Computed values

| Formula | Space group | Method | Resistivity times mean free path along worst axis [×10⁻¹⁶ Ω m²] |
|---|---|---|---|
| orthorhombic tungsten mononitride | Pnma | DFT-r2SCAN | 19.3 |
| NbPt9Al2 | P4/mmm | DFT-r2SCAN | 24.2 |